Simulation summary

compound  space group  functional  magnetic moment per atom [μ_B/atom]
Hf₂O₅Pb  C2/m  r2SCAN  0.00